DFT results

## orthorhombic nickel tin telluride NiSnTe (Pmn2_1, #31)
r²SCAN results
net spin moment: 0.00 Bohr magnetons per atom

## trigonal magnesium hafnium bromide Mg2HfBr6 (P3m1, #156)
HSE06 results
theoretical bandgap energy: 1.52 eV